## Co₃Sc₂Si [P6₃/mmc, No. 194]
r2SCAN meta-GGA results
ratio of the DOS at E_F to the average DOS on the emptier side: 0.93
mean DOS on the emptier side of the Fermi level: 0.73 per eV per atom

## CsTaTe₃ [P6₃/mmc, No. 194]
r2SCAN meta-GGA results
ratio of the DOS at E_F to the average DOS on the emptier side: 0.59
mean DOS on the emptier side of the Fermi level: 0.60 per eV per atom